* InGaZnO4 in the amorphous state, Ga atom (bonded to 4 O; 3.73 Å from the defect) at an O vacancy holding one H (charge -1; as H on metal; the missing O was bonded to 2 In, 1 Ga and 1 Zn; nearest metals Zn at 1.6 Å, Ga at 2.2 Å, In at 2.4 Å, Ga at 3.1 Å and In at 3.3 Å): DFT (r2SCAN) (remark: not checked against measurements; a learned potential made the glass; metals trap two of the electrons, and in HSE06 such forms are almost never as stable as charge +1; without the cell's charged background, about 0.2 eV higher per unit of positive charge; with the core hole its sign may differ) initial-state Ga 1s core-level binding energy shift relative to the Ga average in the defect-free film 0.14 eV, defect-induced initial-state shift in the Ga 1s binding energy of the same atom 0.04 eV
* alpha-quartz SiO2 (P3221), Sn_{Si} center, charge -1, spin 1/2, about C1 symmetry, nucleus: Sn with 4 O at 1.98 to 2.07 Å, part of the defect and with the most spin: hybrid DFT (HSE06) (remark: a lower, rearranged state exists; the isotropic part lacks core polarization) isotropic ¹¹⁹Sn hyperfine coupling constant A_iso -14667 MHz, A_dip(¹¹⁹Sn) (A∥ = A_iso + 2A_dip) -178 MHz